Calculated properties

## scheelite thorium germanate, (001) biaxial strain, ε∥ = +1.5%, ε⊥ = 0
PBEsol results
energy relative to the unstrained cell: 7.609 meV/atom
mean in-plane stress, positive in tension: 6.252 GPa

## AlGa₃InSb₅ [Imm2], (001) biaxial strain, ε∥ = +2.4%, ε⊥ = 0
PBE results
remark: doubtful
energy relative to the unstrained cell: 10.07 meV/atom